* bare RuAl (110) substrate, surface Ru atom (bonded to 6 Al and 4 Ru, and to Cl of the adsorbate; level with the adsorbate-free surface's top heavy atom; one of 3 alike) beside reacted SiCl4 (split into Cl2Si (on Ru) and 2 × Cl (on Al and Ru)), adsorbate coverage of 1.00 per nm²: r2SCAN ΔSCF on r2SCAN+rVV10 geometries (remark: its lab check passed, but had no case like this; other products may be lower) Ru 3d5/2 CLS relative to the substrate component -0.03 eV, Ru 3d5/2 XPS shift due to initial-state effects, measured from the substrate's own peak 0.09 eV, final-state relaxation term in BE(Ru 3d5/2) − BE(substrate Ru 3d5/2) -0.12 eV